Computed values

When VMn2Zn in P4/mmm is calculated with DFT-r2SCAN, the d ln M/d ln V is 0.79 and the bulk modulus B is 101 GPa.